Simulation summary

Calculations on ordered Al0.5Ga0.5P0.5As0.5 [R3m] with GW (G₀W₀@PBE) yield a computed bandgap of 1.9 eV.

With PBE, we obtain for Ta3Nb3CN2 [P3] a computed bandgap of 0.0 eV.